First-principles data

According to TASK, a neutral carbon-on-bromine antisite (C_Br) in monoclinic Ba2CN2BrI in No. 8 (periodic cell with 28 atoms) (remark: doubtful: differences from other cells or methods may come from unequal k-meshes, smearings or other settings) has a maximum site-projected spin moment of 1.230 Bohr magnetons.